DFT results

tetragonal BiSb$_{4}$Sn$_{5}$ [#139]
functional: PET-OMat-S (machine-learned potential)
C44: 9.44 GPa
Poisson's ratio (Hill): 0.319
v$_{L}$ (polycrystal): 3.314 km/s
shear sound speed (polycrystalline): 1.710 km/s
Debye temperature Θ$_{D}$ from the average sound velocity: 183.3 K

ScAlN2 [Pmc21], Fe substituting for Al, 1 in 8
functional: r2SCAN
net spin magnetisation per cell: 5 μ_B
largest on-site spin moment: 3.800 μ_B